Crystal  Space group  System  Functional  Remark  Ballistic conductance per unit width for a Fermi level shift of -0.2 eV [G₀/nm]  Ballistic conductance per unit width for a Fermi level shift of -0.1 eV [G₀/nm]  Ballistic conductance per unit width for a Fermi level shift of +0.1 eV [G₀/nm]  Ballistic conductance per unit width for a Fermi level shift of +0.2 eV [G₀/nm]
purple gold  Fm-3m  free-standing (111) slab, 3.12 nm thick,, 27-atomic-layer slab, both surfaces Al-terminated, unrelaxed spacing of 0.87 Å to the subsurface Au layer, T = 300 K, transport along [10-1]  r²SCAN  not checked against measurements  23.6  22.1  23.2  21.4